Calculated properties

Compound & Symmetry & System & Method & Remark & Result & experiment \\
\hline
BaZrS2 & R-3m & +0.75% uniaxial strain along [1-100] & SevenNet-l3i5 (machine-learned potential) & - & V/N 24 Å3/atom & - \\
epsilon-bismuth oxide & Pccn & under biaxial strain of -1% in the (100) plane & HSE06@PBE & - & calculated band gap 3.3 eV & unstrained Bi2O3 (phase not stated): band gap = 2.8 eV (300 K, direct) \\
MnZnSb$_{2}$O$_{7}$ & C2 & +1.6% uniaxial deformation along [010] & DFT-r2SCAN & - & V/N 14 Å3/atom & - \\
InB2N3 & Cmc21 & - & PET-OMAD-S (machine-learned potential) & without LO-TO splitting & highest-frequency Γ mode without LO–TO splitting 1032 cm^-1 & - \\